hydroxylated monoclinic ZrO2(-111), with 4.5 bridging OH per nm², tetrakis(dimethylamido)hafnium adsorbed on a full inhibitor layer of acetic acid (bound by AcOH + OH* → C2H3O2* + H2O; 4.5 per nm²), less one molecule per cell,, 1.33 nm² cell | rev-vdW-DF2//r2SCAN+rVV10 (remark: not checked against measurements) | molecular adsorption energy (negative if bound) -0.78 eV
bare TiN(100), MoOCl4 adsorbed on a full inhibitor layer of acetylacetone (enol) (bound by Hacac → C5H7O2* + ½ H2; 3.4 per nm²), 1.78 nm² cell | optB88-vdW//r2SCAN+rVV10 (remark: not checked against measurements; its electronic state is in doubt; the adsorbed precursor is ionized, so this holds only at about one per cell) | molecular adsorption energy (negative if bound) -2.48 eV